Relaxed structures from a DFT study of K on Y's site in YAl3N4 (Cm)

They can include metastable forms and reference structures, such as a clean host or a free molecule. Learned potentials proposed many of the starting structures, and made any amorphous part.

A periodic cell (Al54KN72Y17, charge -1, atomic moments summing to 0.7 μB), relaxed in r2SCAN:
144
Lattice="-6.4205 -3.2708 -10.0826 -5.9223 -11.4476 0.0128 -11.8446 6.5415 0.0256" pbc="T T T"
Y -18.261 -6.541 -10.053
Y -12.35 -4.929 -10.065
Y -18.259 -3.252 -10.056
Y -12.341 -1.642 -10.064
K -18.29 3.058 -10.037
N -12.193 -9.88 -8.763
N -12.182 -13.075 -8.651
N -18.094 -8.182 -8.714
N -12.191 -6.576 -8.735
N -18.096 -4.895 -8.719
N -12.197 -3.287 -8.722
N -18.112 -1.576 -8.749
N -12.178 -0.003 -8.723
N -15.437 -9.824 -8.604
N -21.327 -8.193 -8.571
N -9.523 -8.189 -8.619
N -15.438 -6.545 -8.603
N -21.342 -4.925 -8.593
N -9.528 -4.911 -8.602
N -15.448 -3.262 -8.601
N -9.532 -1.645 -8.603
N -15.409 0.001 -8.593
N -18.068 1.479 -8.419
Al -10.497 -9.855 -8.009
Al -16.393 -8.188 -7.978
Al -22.352 -6.573 -7.962
Al -10.493 -6.561 -7.992
Al -16.399 -4.906 -7.971
Al -10.493 -3.266 -7.984
Al -16.408 -1.616 -7.987
Al -10.473 -0.012 -7.985
Al -16.287 1.649 -7.901
Al -13.656 -9.85 -7.63
Al -19.575 -8.174 -7.606
Al -13.671 -6.56 -7.623
Al -19.589 -4.91 -7.618
Al -7.838 -4.885 -7.565
Al -13.676 -3.278 -7.612
Al -7.736 -1.654 -7.633
Al -19.593 -1.628 -7.62
Al -13.649 -0.008 -7.611
N -13.538 -8.2 -6.657
N -13.563 -11.456 -6.605
N -19.445 -6.54 -6.631
N -7.63 -6.542 -6.631
N -13.557 -4.921 -6.636
N -19.456 -3.265 -6.648
N -7.646 -3.277 -6.596
N -13.542 -1.642 -6.628
N -13.543 1.632 -6.632
N -11.055 -9.828 -6.135
N -16.964 -8.183 -6.108
N -11.053 -6.55 -6.123
N -16.96 -4.903 -6.106
N -11.058 -3.277 -6.114
N -5.118 -1.657 -6.091
N -16.986 -1.628 -6.127
N -11.051 -0.005 -6.114
N -16.922 1.626 -6.034
Al -11.936 -11.468 -5.597
Al -11.937 -8.193 -5.618
Al -17.847 -6.541 -5.588
Al -6.009 -6.537 -5.599
Al -11.944 -4.915 -5.607
Al -17.859 -3.27 -5.595
Al -6.011 -3.279 -5.591
Al -11.937 -1.639 -5.595
Al -11.928 1.634 -5.605
Y -9.12 -9.803 -5.065
Y -15.028 -8.206 -5.038
Y -20.947 -6.554 -5.019
Y -9.133 -6.544 -5.022
Y -15.041 -4.908 -5.001
Y -9.143 -3.269 -5.001
Y -15.059 -1.615 -5.036
Y -9.125 -0.008 -5.016
Y -14.996 1.641 -4.971
N -8.999 -11.44 -3.741
N -8.993 -8.183 -3.69
N -14.887 -6.58 -3.703
N -8.989 -4.915 -3.673
N -14.882 -3.238 -3.704
N -8.976 -1.636 -3.659
N -14.893 -0.01 -3.655
N -8.981 1.628 -3.672
N -12.237 -8.185 -3.58
N -18.163 -6.544 -3.563
N -6.319 -6.548 -3.569
N -12.237 -4.911 -3.566
N -18.166 -3.261 -3.574
N -6.325 -3.283 -3.562
N -12.217 -1.634 -3.556
N -6.311 -0.005 -3.567
N -12.24 1.638 -3.561
N -14.903 3.285 -3.642
Al -7.298 -11.436 -2.935
Al -7.287 -8.187 -2.946
Al -13.198 -6.556 -2.942
Al -7.281 -4.914 -2.939
Al -13.197 -3.264 -2.937
Al -7.264 -1.633 -2.935
Al -13.189 -0.008 -2.922
Al -7.266 1.624 -2.945
Al -13.194 3.288 -2.924
Al -10.477 -8.181 -2.583
Al -16.376 -6.522 -2.584
Al -10.474 -4.913 -2.569
Al -16.377 -3.284 -2.574
Al -4.562 -3.28 -2.589
Al -10.462 -1.636 -2.562
Al -16.386 -0.015 -2.553
Al -4.511 0.002 -2.581
Al -10.465 1.642 -2.571
N -16.19 -4.902 -1.695
N -10.384 -9.796 -1.597
N -10.35 -6.545 -1.592
N -4.417 -4.913 -1.606
N -10.346 -3.276 -1.585
N -4.468 -1.654 -1.611
N -16.25 -1.643 -1.588
N -10.348 0.003 -1.584
N -10.344 3.278 -1.588
N -2.084 0.001 -1.189
N -7.862 -8.188 -1.087
N -13.755 -6.553 -1.074
N -7.849 -4.913 -1.075
N -13.75 -3.266 -1.071
N -7.853 -1.638 -1.067
N -13.758 0.002 -1.059
N -7.847 1.632 -1.075
N -13.766 3.282 -1.052
Al -8.74 -9.837 -0.583
Al -8.728 -6.561 -0.565
Al -14.685 -4.904 -0.59
Al -8.731 -3.28 -0.56
Al -14.651 -1.643 -0.552
Al -2.836 -1.61 -0.618
Al -8.733 0.001 -0.56
Al -14.65 1.638 -0.552
Al -8.723 3.273 -0.57
Y -5.919 -8.314 -0.001
Y -11.839 -6.547 0.024
Y -5.916 -4.957 0.004
Y -11.84 3.346 0.013

A periodic cell (Al54KN72Y17, charge +1, atomic moments summing to 0.7 μB), relaxed in r2SCAN:
144
Lattice="-6.4205 -3.2708 -10.0826 -5.9223 -11.4476 0.0128 -11.8446 6.5415 0.0256" pbc="T T T"
Y -12.323 -8.284 -10.068
Y -18.327 -9.804 -10.041
Y -18.321 -6.534 -10.043
Y -12.333 -4.947 -10.039
Y -18.245 -3.237 -10.032
Y -12.277 -11.715 -9.83
K -6.446 -3.129 -9.825
N -21.402 -8.251 -8.758
N -18.11 -1.529 -8.758
N -12.175 -9.944 -8.716
N -17.987 -8.165 -8.741
N -12.186 -6.626 -8.727
N -18.072 -4.897 -8.696
N -12.176 -3.273 -8.725
N -12.15 0.004 -8.71
N -15.393 -9.816 -8.569
N -9.516 -8.2 -8.616
N -15.392 -6.531 -8.577
N -21.256 -4.905 -8.619
N -9.547 -4.929 -8.607
N -15.441 -3.258 -8.596
N -9.447 -1.643 -8.57
N -15.398 0.007 -8.597
N -18.106 1.555 -8.473
Al -21.903 -6.62 -8.088
Al -10.452 -9.839 -7.978
Al -16.301 -8.166 -8.043
Al -10.496 -6.583 -7.975
Al -16.377 -4.903 -7.955
Al -10.487 -3.288 -7.965
Al -16.401 -1.6 -7.991
Al -10.456 0.01 -7.958
Al -16.29 1.664 -7.97
N -11.897 -13.009 -7.874
Al -13.674 -9.82 -7.595
Al -13.651 -6.555 -7.602
Al -19.525 -4.866 -7.574
Al -7.875 -4.908 -7.582
Al -13.664 -3.272 -7.611
Al -19.583 -1.611 -7.62
Al -13.641 -0.017 -7.606
Al -7.838 -1.642 -7.432
Al -18.967 -8.186 -7.232
N -13.567 -8.191 -6.604
N -7.632 -6.531 -6.627
N -13.55 -4.914 -6.632
N -7.722 -3.316 -6.563
N -19.458 -3.234 -6.621
N -13.541 -1.644 -6.62
N -13.502 1.581 -6.57
N -13.633 -11.402 -6.544
N -19.529 -6.504 -6.543
N -5.339 -1.613 -6.458
N -17.183 -8.163 -6.151
N -11.029 -9.801 -6.115
N -11.045 -6.554 -6.102
N -16.978 -4.891 -6.074
N -11.067 -3.288 -6.11
N -16.979 -1.618 -6.124
N -11.03 -0.03 -6.087
N -16.926 1.63 -6.077
Al -12.01 -11.333 -5.585
Al -11.949 -8.171 -5.574
Al -11.946 -4.924 -5.594
Al -6.097 -3.389 -5.612
Al -17.855 -3.241 -5.565
Al -11.943 -1.661 -5.587
Al -17.85 -0.003 -5.577
Al -17.908 -6.442 -5.455
Al -11.94 1.533 -5.497
Y -15.171 -8.193 -5.077
Y -3.429 -1.644 -5.113
Y -9.085 -9.798 -4.997
Y -9.119 -6.576 -4.989
Y -15.036 -4.893 -4.991
Y -15.057 -1.629 -5.019
Y -15.017 1.612 -4.976
Y -9.201 -3.303 -4.935
Y -9.154 -0.02 -4.925
N -8.988 -11.511 -3.747
N -14.925 -6.594 -3.724
N -14.931 -3.239 -3.659
N -8.997 1.682 -3.679
N -14.921 3.318 -3.714
N -12.216 -8.186 -3.558
N -8.962 -8.189 -3.607
N -6.311 -6.552 -3.558
N -8.994 -4.955 -3.628
N -12.249 -4.924 -3.555
N -18.182 -3.269 -3.551
N -6.302 -3.279 -3.607
N -8.972 -1.67 -3.612
N -14.917 -0.029 -3.621
N -6.307 -0.008 -3.603
N -18.154 -6.551 -3.52
N -12.225 -1.65 -3.548
N -12.245 1.617 -3.537
Al -13.223 -6.575 -2.958
Al -7.246 -8.193 -2.872
Al -19.127 -4.929 -2.874
Al -7.276 -4.934 -2.919
Al -13.219 -3.279 -2.928
Al -7.253 -1.645 -2.923
Al -13.199 -0.027 -2.906
Al -7.279 1.655 -2.949
Al -13.22 3.294 -2.948
Al -16.39 -6.528 -2.551
Al -4.539 -3.284 -2.584
Al -4.483 -0.009 -2.556
Al -10.476 -8.182 -2.544
Al -10.481 -4.942 -2.517
Al -16.425 -3.301 -2.533
Al -10.474 -1.656 -2.526
Al -16.413 -0.028 -2.522
Al -10.464 1.641 -2.54
N -10.346 -9.815 -1.575
N -16.295 -4.923 -1.637
N -4.423 -4.908 -1.606
N -4.467 -1.66 -1.607
N -10.345 -0.006 -1.576
N -10.354 3.265 -1.579
N -10.346 -6.573 -1.52
N -10.364 -3.292 -1.544
N -16.346 -1.643 -1.467
N -13.785 -6.572 -1.118
N -7.835 -4.919 -1.052
N -13.796 -3.275 -1.084
N -7.831 -1.647 -1.055
N -13.75 -0.006 -1.053
N -2.032 -0.022 -1.141
N -7.846 1.625 -1.085
N -13.793 3.266 -1.088
N -7.744 -8.207 -0.974
Al -8.715 -9.848 -0.572
Al -14.728 -4.943 -0.611
Al -14.646 -1.631 -0.582
Al -2.829 -1.622 -0.602
Al -8.722 -0.011 -0.555
Al -14.649 1.632 -0.557
Al -8.735 3.263 -0.578
Al -8.703 -6.581 -0.525
Al -8.726 -3.282 -0.545
Y -5.925 1.637 0.014
Y -11.87 3.396 -0.022

A periodic cell (Al27KN36Y8, atomic moments summing to 1.5 μB), relaxed in r2SCAN with forces of up to 0.39 eV/Å left:
72
Lattice="0 -9.8123 0 9.1326 0 5.0285 -8.6343 -4.9061 5.0669" pbc="T T T"
N 0.153 -4.927 1.254
N 0.179 -8.109 1.526
N 0.167 -1.712 1.473
Al 1.851 -4.919 2.036
Al 1.945 -8.213 2.116
Al 1.907 -1.638 2.097
Al -1.314 -4.922 2.399
Al -1.38 -1.626 2.443
Al -1.401 -8.236 2.457
N 4.699 -8.188 3.388
N -1.175 -6.568 3.378
N 4.713 -4.925 3.405
N -1.191 -3.29 3.389
N 4.704 -1.662 3.39
N -1.222 -9.834 3.459
N -4.603 -6.569 3.95
N 1.292 -4.924 3.909
N -4.615 -3.276 3.949
N -4.643 -9.83 3.954
N 1.322 -8.199 3.98
N 1.315 -1.649 3.973
Al 6.339 -8.223 4.397
Al 0.423 -6.563 4.443
Al 6.33 -4.923 4.435
Al 0.414 -3.285 4.439
Al 6.342 -1.623 4.407
Al -5.522 -11.469 4.457
Al 0.411 -9.833 4.475
Al -5.518 -8.188 4.456
Al -5.481 -4.926 4.454
Y 3.255 -8.209 5.036
Y -2.663 -6.569 5.012
K -8.507 -4.881 5.03
Y 3.214 -4.927 5.021
Y -2.673 -3.29 5.017
Y 3.248 -1.641 5.026
Y -2.724 -9.826 5.058
N -2.56 -4.93 6.322
N -2.562 -11.472 6.385
N 3.355 -9.835 6.385
N -2.56 -8.19 6.385
N 3.377 -6.567 6.356
N 3.376 -3.28 6.352
N -5.811 -11.464 6.497
N 0.105 -9.829 6.507
N -5.809 -8.195 6.495
N 6.019 -8.204 6.479
N 0.103 -6.565 6.478
N -5.792 -4.927 6.499
N 6.035 -4.924 6.481
N 0.102 -3.286 6.479
N 6.018 -1.644 6.485
Al -0.859 -11.465 7.118
Al 5.054 -9.833 7.118
Al -0.86 -8.196 7.127
Al 5.075 -6.557 7.108
Al -0.876 -4.926 7.134
Al 5.074 -3.287 7.107
Al 1.868 -6.585 7.433
Al 1.868 -3.266 7.429
Al -4.045 -11.465 7.486
Al 1.869 -9.83 7.482
Al -4.045 -8.195 7.486
Al -3.99 -4.926 7.486
N 2.139 -4.925 8.295
N 1.994 -11.478 8.455
N 2 -8.186 8.454
N -1.509 -4.923 8.921
N -1.425 -11.467 8.986
N -1.426 -8.193 8.993
Y 0.495 -11.515 10.054
Y 0.503 -8.127 10.06

A periodic cell (Al27KN36Y8, charge +4), relaxed in r2SCAN with forces of up to 0.44 eV/Å left:
72
Lattice="0 -9.8123 0 9.1326 0 5.0285 -8.6343 -4.9061 5.0669" pbc="T T T"
Y 0.016 -6.739 0.127
Y -0.024 -2.894 0.179
N -0.509 -10.187 0.963
N 0.186 -4.852 1.13
N 0.047 -8.789 1.177
Al 1.876 -4.961 1.926
Al 1.854 -8.389 2.062
Al -1.337 -4.874 2.206
Al -1.556 -11.113 2.294
Al -1.385 -8.292 2.378
Al 2.668 -1.625 2.357
N -1.052 -3.04 2.93
N -1.089 -6.552 3.141
N 4.613 -1.693 3.351
N 4.834 -8.216 3.499
N 4.668 -5.002 3.506
N -1.249 -9.778 3.583
N 1.327 -4.885 3.791
Al 0.608 -3.176 3.77
N 1.321 -8.204 3.901
N 1.505 -1.562 3.863
N -4.763 -9.793 3.981
N 7.197 -3.342 4.016
N -4.362 -13.053 4.113
N -4.47 -6.509 4.109
N 7.235 -6.541 4.074
Al 0.478 -6.534 4.194
K -7.088 -4.842 4.21
Al -5.497 -11.507 4.527
Al 0.433 -9.82 4.518
Al -5.518 -8.117 4.539
Al 6.308 -4.949 4.539
Al 6.372 -1.701 4.491
Al 6.368 -8.153 4.58
N 8.301 -0.762 4.649
Y 3.272 -8.117 5.002
Y -2.364 -6.745 4.99
Y -2.174 -3.146 4.972
Y -2.851 -9.876 5.085
Al -4.501 -4.864 5.074
Y 3.139 -4.87 5.112
Y 3.414 -11.416 5.214
N -2.689 -4.92 6.161
N -2.597 -11.498 6.435
N 3.213 -9.698 6.42
N -2.56 -8.276 6.434
N -0.023 -6.578 6.43
N -5.9 -11.57 6.505
N 5.809 -11.399 6.454
N -5.771 -8.201 6.53
N 3.223 -6.509 6.519
N 5.934 -4.888 6.525
N -0.071 -13.078 6.642
N 0.126 -9.862 6.596
N 5.949 -8.167 6.554
N -5.579 -4.892 6.627
N 3.217 -3.287 6.581
Al -0.914 -4.924 7.121
Al 1.607 -12.615 7.217
Al 4.918 -9.722 7.175
Al -0.919 -8.323 7.24
Al 1.638 -6.978 7.228
Al 5.013 -6.498 7.224
Al 5.02 -3.293 7.239
Al -0.962 -11.406 7.291
Al -4.068 -11.531 7.534
Al -3.98 -8.319 7.556
Al -3.856 -4.876 7.615
Al 1.839 -9.789 7.663
N 1.966 -11.464 8.58
N 1.914 -8.121 8.622
N -1.489 -4.924 8.989

A periodic cell (Al54KN72Y17, charge +4), relaxed in r2SCAN with forces of up to 0.13 eV/Å left:
144
Lattice="-6.4205 -3.2708 -10.0826 -5.9223 -11.4476 0.0128 -11.8446 6.5415 0.0256" pbc="T T T"
Y -12.359 -11.753 -9.984
Al -20.139 -8.173 -10.03
Y -18.193 0.433 -9.895
N -6.851 -3.689 -9.056
N -18.334 -8.153 -8.944
N -12.236 -13.713 -8.847
N -12.218 -9.974 -8.812
N -12.242 -6.628 -8.76
N -12.231 -3.335 -8.773
N -18.079 -1.412 -8.76
N -12.144 -0.116 -8.753
N -15.536 -9.819 -8.695
N -15.558 -6.544 -8.687
N -18.12 -4.751 -8.7
N -9.55 -8.205 -8.644
N -21.436 -4.992 -8.593
N -9.59 -4.915 -8.644
N -15.446 -3.241 -8.632
N -9.513 -1.684 -8.636
N -15.368 0.008 -8.616
N -21.166 -8.172 -8.448
Al -16.474 -8.181 -8.09
Al -10.527 -9.865 -8.026
Al -22.32 -6.714 -7.952
Al -10.537 -6.579 -8.02
Al -16.405 -4.833 -7.969
Al -10.551 -3.304 -8.013
Al -16.393 -1.594 -8.015
Al -10.459 -0.07 -8
Al -13.69 -9.863 -7.704
Al -13.726 -6.576 -7.674
Al -7.905 -4.66 -7.687
Al -13.69 -3.324 -7.657
Al -7.783 -1.777 -7.667
Al -19.594 -1.541 -7.699
Al -15.71 1.637 -7.691
Al -19.624 -4.855 -7.639
Al -13.576 -0.1 -7.644
Al -19.411 -8.11 -7.437
N -7.529 -6.351 -6.857
N -13.531 -11.534 -6.785
N -13.585 -8.238 -6.691
N -19.472 -3.173 -6.674
N -13.5 -1.692 -6.666
N -13.683 1.582 -6.662
N -19.448 -6.449 -6.576
N -13.623 -4.96 -6.638
N -7.649 -3.249 -6.517
N -11.075 -9.829 -6.169
N -17.123 -8.194 -6.239
N -11.078 -3.317 -6.15
N -5.129 -1.652 -6.184
N -16.856 1.678 -6.189
N -11.055 -6.568 -6.143
N -16.929 -4.869 -6.087
N -16.915 -1.605 -6.131
N -11.055 -0.016 -6.13
Al -11.937 -11.468 -5.684
Al -17.853 -3.22 -5.689
Al -17.797 0.058 -5.716
Al -11.949 -8.197 -5.642
Al -17.858 -6.47 -5.608
Al -11.967 -4.951 -5.64
Al -6.001 -3.265 -5.609
Al -11.915 -1.683 -5.615
Al -11.972 1.572 -5.591
Y -9.046 -6.536 -5.185
Y -9.137 -9.824 -5.094
Y -15.103 -8.163 -5.145
Y -14.952 -1.666 -5.081
Y -9.068 0.013 -5.114
Y -9.186 -3.265 -4.996
Y -3.221 -1.629 -5.035
Y -15.036 -4.917 -4.929
Y -15.03 1.611 -4.855
N -8.973 -8.16 -3.794
N -8.941 -4.97 -3.764
N -9.033 1.689 -3.761
N -8.919 -11.428 -3.683
N -8.951 -1.571 -3.729
N -12.25 -8.18 -3.584
N -14.969 -6.598 -3.58
N -6.264 -6.537 -3.625
N -12.294 -4.931 -3.584
N -14.962 -3.265 -3.553
N -6.261 -3.264 -3.595
N -18.164 -3.226 -3.58
N -12.243 -1.681 -3.576
N -14.909 -0.113 -3.635
N -6.298 0.016 -3.631
N -12.259 1.606 -3.574
N -14.866 3.309 -3.638
N -18.137 -6.567 -3.545
Al -7.327 -8.114 -2.971
Al -7.242 -4.905 -3.005
Al -7.245 -1.612 -2.991
Al -7.298 1.651 -3.005
Al -13.191 -6.56 -2.893
Al -19.086 -4.89 -2.931
Al -13.185 -3.306 -2.867
Al -16.524 -2.715 -2.888
Al -13.193 -0.077 -2.897
Al -13.215 3.212 -2.851
Al -16.507 -7.039 -2.781
Al -10.438 -8.194 -2.666
Al -10.437 -4.949 -2.661
Al -4.524 -3.231 -2.576
Al -10.441 -1.636 -2.642
Al -4.508 0.008 -2.613
Al -10.453 1.547 -2.571
Al -16.382 0.05 -2.524
N -10.248 -6.568 -1.705
N -10.258 -3.299 -1.736
N -10.264 -9.805 -1.618
N -4.362 -4.868 -1.625
N -4.321 -1.606 -1.61
N -10.341 -0.062 -1.599
N -16.3 -1.593 -1.48
N -10.375 3.174 -1.477
N -7.776 -8.175 -1.095
N -7.779 -4.912 -1.138
N -7.789 -1.632 -1.119
N -1.788 0.034 -1.074
N -7.851 1.63 -1.133
N -13.649 -6.527 -0.96
N -13.753 -0.044 -1.041
N -13.644 3.208 -0.998
K -16.254 -4.746 -0.878
N -13.639 -3.297 -0.95
Al -8.649 -6.541 -0.657
Al -8.652 -3.284 -0.685
Al -2.695 -1.66 -0.551
Al -8.71 -0.027 -0.59
Al -8.691 -9.8 -0.542
Al -14.612 -1.656 -0.485
Al -14.607 1.629 -0.539
Al -8.668 3.257 -0.539
N -0.747 -0.766 -0.31
Y -5.905 1.547 -0.068
Y -11.578 -6.69 -0.023
Y -5.869 -5.014 -0.027
Y -11.576 -3.062 -0.022
Y -5.855 -1.71 -0.032
Y -11.816 0.191 0.021

A periodic cell (Al27KN36Y8, charge +1, atomic moments summing to 0.7 μB), relaxed in r2SCAN with forces of up to 0.15 eV/Å left:
72
Lattice="0 -9.8123 0 9.1326 0 5.0285 -8.6343 -4.9061 5.0669" pbc="T T T"
Y -0.009 -6.87 0.196
Y -0.009 -2.934 0.194
N 0.136 -4.903 1.079
N 0.137 -9.108 1.406
N 0.137 -0.7 1.408
Al 1.782 -4.903 2.001
Al 2.071 -8.329 2.187
Al -1.337 -4.904 2.245
Al 2.069 -1.478 2.186
Al -1.457 -11.249 2.433
Al -1.457 -8.375 2.431
Al 4.526 -6.54 2.535
Al 4.524 -3.272 2.535
N -1.065 -6.641 3.069
N -1.064 -3.169 3.074
N 4.683 -8.113 3.528
N 4.637 -4.907 3.527
N 4.683 -1.7 3.528
N -1.353 -9.811 3.655
N 1.314 -11.371 3.906
N 1.316 -8.251 3.906
N 1.279 -4.906 3.864
N -4.848 -9.81 3.995
N 7.262 -6.551 4.03
N 7.262 -3.259 4.03
N -4.454 -13.078 4.127
N -4.453 -6.544 4.127
Al 0.458 -6.601 4.254
Al 0.461 -3.21 4.255
Al -5.587 -11.534 4.495
Al 6.312 -8.174 4.48
Al -5.584 -8.088 4.495
Al 6.324 -4.905 4.518
Al 6.311 -1.637 4.481
Al 0.352 -9.81 4.577
K -6.935 -4.906 4.565
Y -2.292 -12.927 5.034
Y -2.292 -6.703 5.029
Y 3.206 -11.444 5.122
Y 3.209 -8.183 5.123
Y -2.973 -9.811 5.156
Al -4.463 -4.904 5.179
Y 3.136 -4.902 5.193
N -2.784 -4.91 6.105
N -0.122 -12.844 6.173
N -0.123 -6.779 6.172
N -5.945 -11.514 6.526
N -2.657 -11.417 6.494
N 5.966 -11.397 6.536
N 3.226 -9.814 6.478
N -2.659 -8.208 6.494
N 5.964 -8.226 6.536
N -5.946 -8.105 6.526
N 3.312 -6.581 6.519
N 5.967 -4.906 6.521
N 3.311 -3.23 6.523
N 0.084 -9.811 6.596
N -5.523 -4.904 6.76
Al -0.931 -11.357 7.191
Al 4.936 -9.811 7.176
Al -0.932 -8.266 7.19
Al 5.035 -6.528 7.235
Al -0.658 -4.906 7.167
Al 5.035 -3.284 7.236
Al 1.592 -13.001 7.274
Al 1.594 -6.623 7.273
N 1.114 -4.907 7.58
Al 1.788 -9.812 7.662
Al -3.653 -4.906 7.776
N 1.85 -11.569 8.562
N 1.852 -8.057 8.562
N -1.754 -4.906 8.769

A periodic cell (Al27KN36Y8, charge +1, atomic moments summing to 0.7 μB), relaxed in r2SCAN with forces of up to 0.25 eV/Å left:
72
Lattice="0 -9.8123 0 9.1326 0 5.0285 -8.6343 -4.9061 5.0669" pbc="T T T"
Y 0.06 -7.017 0.081
Y 0.066 -3.214 0.295
N 0.15 -5.123 1.156
N 0.19 -9.057 1.485
N 0.25 -10.455 1.683
Al 1.82 -4.996 2.034
Al 2.05 -8.339 2.139
Al 2.066 -1.437 2.155
Al -1.324 -4.987 2.314
Al -1.412 -11.254 2.494
Al -1.42 -8.328 2.511
N -1.034 -3.211 3.111
N -1.137 -6.618 3.295
N 4.759 -4.902 3.371
N 4.615 -8.112 3.479
N 4.599 -1.656 3.458
N -1.37 -9.804 3.678
N 1.287 -11.393 3.937
N 1.263 -8.213 3.923
N 1.307 -4.927 3.889
N -4.557 -13.015 3.951
N -4.698 -9.775 4.029
N -4.627 -6.546 3.953
N 7.307 -3.208 4.055
Al 6.261 -8.155 4.442
Al 0.428 -6.554 4.429
Al 0.473 -3.258 4.359
Al 6.223 -1.632 4.438
Al -5.538 -11.449 4.464
Al -5.575 -8.126 4.475
Al -5.478 -4.856 4.493
Al 6.406 -4.906 4.454
Al 0.342 -9.801 4.559
Y -2.564 -3.186 4.889
Y -2.671 -6.579 4.961
Y 3.261 -4.886 5.006
Y 3.163 -11.358 5.115
Y 3.151 -8.188 5.09
Y -2.849 -9.788 5.269
N -2.55 -4.86 6.15
N 3.387 -3.233 6.344
N -2.553 -11.534 6.44
N 3.381 -6.523 6.357
N 0.12 -3.251 6.413
N -5.876 -11.52 6.5
N 6.034 -11.375 6.497
N 3.303 -9.76 6.51
N 6.033 -8.188 6.518
N -5.982 -8.129 6.505
N -2.558 -8.066 6.49
N 0.129 -6.5 6.492
N -5.566 -4.888 6.549
N 6.03 -4.902 6.478
N 0.086 -9.784 6.571
Al -0.905 -4.854 6.993
Al 5.063 -6.532 7.117
Al 5.072 -3.248 7.107
Al -0.832 -11.461 7.169
Al 5.018 -9.771 7.193
Al -0.826 -8.114 7.21
Al -4.059 -11.483 7.514
Al -4.077 -8.136 7.541
Al 1.942 -6.465 7.5
Al 1.903 -3.275 7.475
Al 1.803 -9.776 7.613
Al -3.751 -4.866 7.588
N 2.137 -4.828 8.428
N 1.926 -11.467 8.531
N 1.875 -8.087 8.591
N -1.842 -4.872 8.726
N -1.337 -11.482 9.066
K 0.236 -5.586 9.515

A periodic cell (Al27KN36Y8, charge +3, atomic moments summing to 0.4 μB), relaxed in r2SCAN with forces of up to 0.36 eV/Å left:
72
Lattice="0 -9.8123 0 9.1326 0 5.0285 -8.6343 -4.9061 5.0669" pbc="T T T"
Y 0.035 -6.752 0.1
Y -0.032 -2.905 0.173
N -0.554 -10.176 0.989
N 0.181 -4.859 1.111
N 0.042 -8.785 1.193
Al 1.842 -4.922 1.967
Al 1.864 -8.372 2.083
Al -1.302 -4.864 2.233
Al -1.54 -11.138 2.332
Al -1.384 -8.294 2.381
Al 2.616 -1.634 2.4
N -1.041 -3.056 3.001
N -1.077 -6.557 3.142
N 4.623 -1.69 3.398
N 4.833 -8.198 3.496
N 4.694 -4.993 3.489
N -1.261 -9.771 3.6
N 1.318 -4.877 3.832
N 1.323 -8.202 3.902
N 1.477 -1.561 3.903
N -4.783 -9.802 3.976
N 7.209 -3.335 3.994
N -4.46 -6.521 4.111
N -4.419 -3.267 4.106
Al 0.528 -3.176 4.14
Al 0.478 -6.537 4.225
Al -5.535 -11.519 4.494
Al 0.429 -9.809 4.52
Al -5.533 -8.118 4.526
Al 6.384 -8.141 4.547
K -7.093 -4.994 4.451
Al 6.341 -4.953 4.509
Al 6.38 -1.691 4.498
N 8.253 -0.78 4.681
Y 3.265 -8.141 5.014
Y -2.342 -6.716 4.996
Y -2.264 -3.131 4.954
Y -2.878 -9.838 5.089
Al -4.509 -4.882 5.093
Y 3.174 -4.9 5.098
Y 3.363 -11.421 5.245
N -2.693 -4.907 6.168
N -0.048 -3.174 6.246
N -0.035 -6.596 6.338
N -2.607 -11.463 6.421
N 3.233 -9.7 6.435
N -2.566 -8.244 6.436
N -5.922 -11.557 6.502
N 5.827 -11.407 6.473
N -5.774 -8.186 6.531
N 5.967 -8.171 6.537
N 3.265 -6.534 6.5
N 5.97 -4.9 6.513
N 3.262 -3.318 6.544
N 0.117 -9.815 6.565
N -5.572 -4.9 6.672
Al -0.791 -4.881 7.054
Al -0.927 -11.362 7.189
Al 4.932 -9.733 7.168
Al -0.906 -8.289 7.211
Al 1.637 -6.816 7.25
Al 5.033 -6.505 7.217
Al 5.022 -3.316 7.226
Al 1.601 -12.888 7.265
Al -4.069 -11.519 7.527
Al 1.818 -9.788 7.626
Al -3.979 -8.296 7.562
Al -3.843 -4.883 7.638
N 1.935 -11.507 8.498
N 1.898 -8.086 8.586
N -1.441 -4.894 8.94
N -1.361 -11.454 9.065

A periodic cell (Al27KN36Y8, charge -1, atomic moments summing to 0.7 μB), relaxed in r2SCAN with forces of up to 0.18 eV/Å left:
72
Lattice="0 -9.8123 0 9.1326 0 5.0285 -8.6343 -4.9061 5.0669" pbc="T T T"
K -0.039 -9.604 0.023
N 0.141 -4.899 1.276
N 0.164 -1.67 1.399
N 0.195 -7.997 1.605
Al 1.84 -4.884 2.049
Al 1.973 -8.189 2.141
Al 1.837 -1.608 2.07
Al -1.32 -4.894 2.425
Al -1.312 -1.637 2.43
Al -1.41 -8.204 2.492
N 4.67 -8.158 3.403
N -1.2 -6.544 3.414
N 4.713 -4.908 3.425
N -1.22 -3.287 3.44
N 4.693 -1.663 3.41
N -1.222 -9.818 3.461
N 1.274 -4.905 3.922
N 1.282 -11.437 3.978
N -4.632 -9.82 3.964
N 1.318 -8.17 4.005
N -4.618 -6.549 3.957
N -4.641 -3.262 3.951
Al 6.306 -8.197 4.404
Al 6.323 -1.619 4.433
Al -5.523 -11.451 4.466
Al 0.403 -9.811 4.482
Al -5.516 -8.175 4.463
Al 0.403 -6.541 4.473
Al -5.558 -4.911 4.452
Al 6.331 -4.896 4.451
Al 0.393 -3.263 4.459
Y -2.72 -13.074 5.035
Y -2.694 -6.549 5.035
Y 3.205 -4.905 5.027
Y 3.215 -1.633 5.022
Y -2.717 -9.82 5.069
Y 3.243 -8.206 5.066
N -2.569 -4.908 6.341
N -2.559 -11.454 6.408
N 3.367 -9.84 6.403
N -2.566 -8.176 6.397
N 3.377 -6.55 6.358
N 3.372 -3.263 6.353
N -5.804 -11.433 6.515
N 0.101 -9.815 6.52
N -5.806 -8.176 6.502
N 6.026 -8.187 6.495
N 0.096 -6.546 6.493
N -5.783 -4.894 6.536
N 6.033 -4.908 6.493
N 0.104 -3.272 6.497
N 6.028 -1.64 6.503
Al -0.852 -11.461 7.131
Al 5.069 -9.837 7.127
Al -0.861 -8.174 7.141
Al 5.061 -6.534 7.117
Al -0.873 -4.907 7.144
Al 5.063 -3.268 7.113
Al -4.048 -11.436 7.501
Al 1.876 -9.823 7.498
Al -4.058 -8.182 7.498
Al 1.886 -6.529 7.488
Al -3.992 -4.92 7.519
Al 1.888 -3.304 7.48
N 2.067 -4.921 8.377
N 1.995 -11.466 8.475
N 2.02 -8.183 8.451
N -1.595 -4.909 8.899
N -1.43 -11.453 9.005
N -1.43 -8.174 9.003
Y 0.497 -11.473 10.074
Y 0.518 -8.074 10.075
